DFT results

1. NiAs-type PtBi(10-10) surface (space group P6_3/mmc, No. 194), 11.3 Å thin film: SevenNet-0 (machine-learned potential) γ_surf 0.46 J/m2
2. SiGe (space group P-3m1), neutral Ge vacancy (next to 1 Ge and 3 Si), under -1.2% of biaxial strain in the (0001) plane, 32-atom cell: optB88-vdW calculated energy of the lowest unoccupied state relative to the highest occupied state 0.000 eV